{"formula": "AlN", "sg": "P63mc", "case": "ordered alloy with B on 1 of 4 Al sites, wurtzite structure, neutral Al3BN4 cell of symmetry Cm, B fills whole (0001) planes, in shear on (10-10) along [-12-10], other stresses relaxed", "xc": "r2SCAN", "remark": "the cell distorts with no load, and only one orientation of that was followed; B has broken a bond, so the cell is no longer wurtzite", "distance between the Al-N neighbours that the load stretches most (at 0% shear strain) [Å]": 1.863, "distance between the Al-N neighbours that the load stretches most (at 1.4% shear strain) [Å]": 1.865, "distance between the Al-N neighbours that the load stretches most (at 3.5% shear strain) [Å]": 1.869, "distance between the Al-N neighbours that the load stretches most (at 7% shear strain) [Å]": 1.875, "distance between the Al-N neighbours that the load stretches most (at 10.5% shear strain) [Å]": 1.882, "distance between the Al-N neighbours that the load stretches most (at 14% shear strain) [Å]": 1.889}